First-principles data

[PBEsol on r²SCAN geometries] Al in Fm-3m, magnesium on the aluminum sublattice at the γ_us configuration for (111) slip by 1/6[11-2] (remark: not checked against measurements): segregation energy at the site closest to the fault plane (negative = bound) = -0.032 eV
[r²SCAN+rVV10 on rescaled rev-vdW-DF2 geometries] single F-for-Si substitution 3.0 Å under the mixed Co–Si termination of CoSi(100), F does not stay on-site when relaxed (remark: the same calculation in rev-vdW-DF2 missed its lab check on pure metals; the slab may have a lower magnetic state): seg. energy (ref. like site at depth 4.4 Å, negative favors this site) = -0.44 eV
[r2SCAN meta-GGA] zinc telluride (ZnTe) in F-43m, substitutional O on the Te site at the (111) intrinsic stacking fault, charge state 0 (remark: not checked against measurements): segregation energy at the site closest to the fault plane (negative = bound) = -0.006 eV, minimum segregation energy among sites near the fault, negative if attractive = -0.008 eV, Δγ per 1% of sites (dilute random solution estimate) = -0.7 mJ/m²
[rev-vdW-DF2] one carbon atom incorporated on the silicon sublattice of ScSi at 2.1 Å below the scandium-terminated (010) face, axes c < a < b (remark: this method missed its lab check on pure metals; reference state: run without spin, though it may be magnetic): seg. energy (ref. like site at depth 5.4 Å, negative favors this site) = 0.01 eV
[RPBE on r²SCAN geometries] Pt in Fm-3m, substitutional In on the Pt site at the (111) intrinsic stacking fault (remark: not checked against measurements): segregation energy at the site closest to the fault plane (negative = bound) = -0.122 eV
[r2SCAN meta-GGA] Al-Sc compound Al3Sc in Pm-3m, Nb substituting for Al at the (111) superlattice intrinsic stacking fault (SISF), displacement vector 1/3[-1-12] (remark: not checked against measurements): segregation energy at the site closest to the fault plane (negative = bound) = -0.181 eV, minimum segregation energy among sites near the fault, negative if attractive = -0.186 eV, Δγ per 1% of sites (dilute random solution estimate) = -16.0 mJ/m²
[r2SCAN meta-GGA] Rh-Al compound RhAl in Pm-3m, substitutional Ga on the Al sublattice at an anti-phase boundary on (110), fault vector 1/2[1-11], slid laterally off the ideal configuration (remark: not checked against measurements): segregation energy at the site closest to the fault plane (negative = bound) = -0.224 eV
[PBEsol on r²SCAN geometries] Mo in Im-3m, cadmium on the molybdenum sublattice at the γ_us configuration for (110) slip by 1/2[1-11] (remark: not checked against measurements): segregation energy at the site closest to the fault plane (negative = bound) = -0.708 eV
[r2SCAN meta-GGA] Ir-Al compound IrAl in Pm-3m, substitutional Nb on the Ir sublattice at an anti-phase boundary on (110), fault vector 1/2[1-11], slid laterally off the ideal configuration (remark: not checked against measurements; the guest's magnetic state differs between sites): segregation energy at the site closest to the fault plane (negative = bound) = -0.654 eV
[HSE06 on r²SCAN geometries (VASP)] indium antimonide (InSb) in F-43m, helium interstitial at an intrinsic-type stacking fault with (111) fault plane, charge state 0 (remark: not checked against measurements): defect–fault interaction energy at the energetically preferred fault site, negative if attractive = -0.100 eV
[PBEsol on r²SCAN geometries] Ru in P6_3/mmc, interstitial boron atom at an I₂-type stacking fault on (0001) (remark: not checked against measurements): defect–fault interaction energy at the energetically preferred fault site, negative if attractive = -1.560 eV
[HSE06 on r²SCAN geometries] aluminum arsenide (AlAs) in F-43m, interstitial H at the (110) antiphase boundary, with an in-plane translation away from the ideal structure, q = +1 (remark: not checked against measurements): defect–fault interaction energy at the energetically preferred fault site, negative if attractive = -1.490 eV
[r2SCAN meta-GGA] cadmium sulfide (CdS) in P6_3mc, Se replacing S at the I_2 fault, (0001) plane,, charge state 0 (remark: not checked against measurements): segregation energy at the site closest to the fault plane (negative = bound) = -0.009 eV, Δγ per 1% of sites (dilute random solution estimate) = -0.1 mJ/m²
[RPBE on r²SCAN geometries] Ir in Fm-3m, Rh on Ir's site at the top of the slip by 1/6[11-2] on (111) (remark: not checked against measurements): segregation energy at the site closest to the fault plane (negative = bound) = -0.052 eV
[RPBE on rescaled rev-vdW-DF2 geometries] substitutional Sn on one Si site 2.7 Å below the Si-terminated IrSi(011) surface, cell edges b₀ < a₀ < c₀ (remark: the same calculation in rev-vdW-DF2 missed its lab check on pure metals; reference state: a whole plane shifted sideways, so it may depend on the slab's size): seg. energy (ref. like site at depth 4.5 Å, negative favors this site) = -0.06 eV
[HSE06 on r²SCAN geometries] SiC in P63mc, Sb on Si's site at the single Shockley stacking fault (4,2) on (0001), 6H polytype, Zhdanov numbers counted towards the Si face, charge +1 (remark: not checked against measurements): dopant segregation energy at the site closest to the fault plane, taken from the side of the polar fault with the lower dopant energy, negative values meaning segregation is favored = 0.058 eV, minimum segregation energy over sites near the planar fault, for the side of the polar fault on which the defect has the lower energy, negative if bound to the fault = 0.005 eV